First-principles data

- TaC (space group Fm-3m), Mn migration by the vacancy mechanism, on C's site, paired with a vacancy of C: RPBE on r²SCAN geometries (remark: not checked against measurements) solute–vacancy binding enthalpy at 0 K (positive when the pair is bound) 0.10 eV